Computed values

PBEsol gives monoclinic In4Y2O9 (space group Cm, No. 8) a calculated band gap of 1.6 eV.